formula  symmetry  theory  calculated bandgap energy [eV]
Mg2PbAs2  P-3m1  HSE06 with spin-orbit coupling  0.48
SnGeSeS  Pmc21  r²SCAN+rVV10  0.62
tetragonal PbTiO3  -  DD-RSH-CAM with spin-orbit coupling  3.75
InGa2S3  Pnnm  HSE  2.38
SrTa2Si4O14  Cm  DD-RSH-CAM with spin-orbit coupling  7.65
SrCN2  C2/m  r²SCANh  4.83
BP7O10N6  P1  r²SCAN  6.19
LiTlMg6O8  Fm-3m  HSE  3.82
BaMgPt2O6  P-31m  HSE  4.04
L21 Ru2TiSn  -  HSE  0.67
(NO)(CO2)(BF4)  P21/m  r²SCAN+rVV10  2.52
Ni6SbO8  Fm-3m  r²SCAN  0.00